AlBiSe2 (space group C2/c), on the lattice of AlBiS2 by SCAN+rVV10 → density of states N(E) averaged over approximately E$_F$ ± 0.4 eV 0.112 states/eV per atom